DFT results

According to PBE+D3(BJ), Ag2GeO3 (Pmmn) (remark: doubtful: it includes the strain energy of another functional's geometry) has an enthalpy of formation of -0.76 eV/atom.
At the DFT (PBE) level, KCu3S2 (C2/m) (remark: doubtful: it includes the strain energy of another functional's geometry) shows an enthalpy of formation of -0.45 eV/atom.
According to r2SCAN+D3(BJ), trigonal SnTiS<sub>3</sub>Se (P3m1) has an enthalpy of formation of -0.99 eV/atom.
According to PET-OMAD-S (machine-learned potential), orthorhombic Nb<sub>7</sub>MoN<sub>8</sub> (Pmmm) has an enthalpy of formation of -1.06 eV/atom.
According to PBE+D3(BJ), BiAsTe2 (P3m1) has an enthalpy of formation of -0.09 eV/atom.
At the PET-OMat-S (machine-learned potential) level, Ge2SSe (Cc) (remark: doubtful: it includes the strain energy of another functional's geometry) shows an enthalpy of formation of -0.24 eV/atom.
According to PBE+U, EuNd2Mn11B4 (P6/mmm) has an enthalpy of formation of -0.07 eV/atom.
According to MACE-MPA-0 (machine-learned potential), rhombohedral Ge<sub>2</sub>Si<sub>3</sub>C<sub>3</sub>Sn<sub>2</sub> (R3m) has an enthalpy of formation of 0.32 eV/atom.